DFT results

1. zincblende gallium arsenide, point defect Pt_Ga, [defect] = 1×10²⁰ cm⁻³, q = -1, ignoring scattering from mobile carriers: HSE06 (partly with r2SCAN force constants) + T-matrix and Boltzmann transport (remark: the same calculation in r2SCAN missed its lab check on dopants that give free carriers; the defect's scattering is probably a little low; rough, as its electronic state depends on the k-points; the force constants are rough) lattice thermal conductivity at 300 K (with only the defect's force-constant change) 24.0 W/(m K)
2. N on O's site with added F near the interface of amorphous Al2O3 on amorphous InGaZnO4, 0.2 Å into the amorphous InGaZnO4 from interface 1: hybrid DFT (HSE06) (remark: one site in one model; not checked against measurements) binding energy (positive if bound) relative to a free F atom (charge 0 before and after) 2.67 eV, binding energy (positive if bound) relative to a free F atom (charge -1 before and after) 2.26 eV